Calculated properties

When Al3Mn2V3 (Immm, #71) is calculated with r2SCAN, the states at the Fermi level is 0.43 per eV per atom.